DFT-r2SCAN run on Tl2Sr4N (I41/amd) finished: unscreened plasma energy of free electrons = 2.26 eV, least unscreened plasma energy over polarisations = 1.04 eV, lowest plasmon = 6.89 eV, plasmonic quality −ε1/ε2 at 633 nm = 0.06, sunlight absorbed by an opaque piece = 52 %, daylight through a 10 nm film = 32 %